Computed values

InGaZnO4 (amorphous, low density, 4.75 g/cm³), Zn atom (bonded to 4 O at 1.90 to 2.16 Å) (the higher in coupling of 2 such), defect-free, quenched sample 1 | r2SCAN with semicore states (remark: such values missed their lab check; a learned potential made the glass) | ⁶⁷Zn NQCC (C_Q): 28.9 MHz